Q: What does r2SCAN meta-GGA give for the platinum palladium iridium silicide PtPdIr6Si4 (Pm)?
A: The mean first-shell distance ⟨R⟩ for the Ir site is 2.731 Å.